Simulation summary

* CCHCHCCHC adsorbed on Ru(0001) with an O precoverage of 9.8 nm⁻², 1.02 nm² cell: optB88-vdW//rev-vdW-DF2 (remark: the same calculation in rev-vdW-DF2 missed its lab check on clean surfaces) formation energy referenced to gas-phase CH4 and H2 7.77 eV, change in adsorption energy relative to the clean surface (positive = weaker binding) 2.27 eV
* a free-standing (101) film of 8 cation layers cut from polar orthorhombic (Pmn21) HfO2, indexed on a 3.4 × 5.1 × 3.8 Å cell, bare, faces named by its polarization as cut: r2SCAN+rVV10 (remark: not checked against measurements; the film left that phase as it relaxed, and what it became depends on the search) average bond length d_avg of O coordinated to 2 metal atoms at the surface with negative polarization charge 2.03 Å, mean net atomic charge from Bader analysis for oxygen bonded to 2 cations on the face at the negative end of the polarisation -1.27 e, average bond length d_avg of O coordinated to 3 metal atoms at the surface with negative polarization charge 2.05 Å, mean net atomic charge from Bader analysis for oxygen bonded to 3 cations on the face at the negative end of the polarisation -1.31 e, average bond length d_avg of O coordinated to 4 metal atoms at the surface with negative polarization charge 2.19 Å, mean net atomic charge from Bader analysis for oxygen bonded to 4 cations on the face at the negative end of the polarisation -1.34 e